Rh(CH2CHCHCH2)Cp adsorbed on Rh(211) precovered with 11.2 H per nm², 1.78 nm² cell by rev-vdW-DF2 -> shortest adsorbate-surface Rh-Rh bond length 2.64 Å, d(C_ads–Rh_surf), shortest 2.12 Å, longest C-C bond length in the adsorbate 1.49 Å, maximum Rh–C bond distance in the adsorbate 2.37 Å